Task: estimate the optB88-vdW//rev-vdW-DF2 result for MoCp(CO)3 adsorbed on Mo(110) (remark: the same calculation in rev-vdW-DF2 missed its lab check).
Answer: formation energy ΔE_f with respect to solid molybdenum and gaseous CH4, H2O and H2 5.42 eV

Q: What does HSE06 ΔSCF on r2SCAN geometries give for an O atom (neighbours Zn at 1.96 Å (which has 4 O), In at 2.15 Å (5 O), In at 2.16 Å (6 O), In at 2.25 Å (6 O)) in amorphous InGaZnO_x (In/Ga/Zn molar ratio 2/1/2) (non-defective cell, melt-quench realization 4) (remark: not checked against measurements; a learned potential made the glass)?
A: The oxygen 1s core-level binding energy minus its mean value in the film without defects is -0.02 eV.

Q: What does ωB97M-V/C-PCM//B3LYP-D4 give for the aqueous cleavage of the Si-N bond of Si(OH)3-NHBH2 (a cluster model of SiBN) by water (3 further explicit waters, in pure water, associative path) (remark: this method missed its lab check; in ωB97M-V/SMD it lies below a neighboring minimum, so is no barrier from that side)?
A: The Gibbs free energy of the first transition state (Si-O bond formation and 2 H transfers) relative to the separated reactants at 25 °C is 100.3 kJ/mol.

Task: estimate the r2SCAN molecular dynamics result for one impact of a neutral 15 eV He atom on bare W(100) (incident along the normal, on a line that passes 1.16 Å from W at the top and 1.63 Å from W at the top, slab at 0 K, depths below the host's highest atom, negative above it) (remark: one trajectory, not a mean).
Answer: E_kin,slab(t = 0.5 fs) 0.00 eV, E_kin,slab(t = 2.9 fs) 0.00 eV, E_kin,slab(t = 5.3 fs) 0.00 eV, E_kin,slab(t = 7.8 fs) 0.00 eV, E_kin,slab(t = 10.5 fs) 0.02 eV and E_kin,slab(t = 13.9 fs) 0.22 eV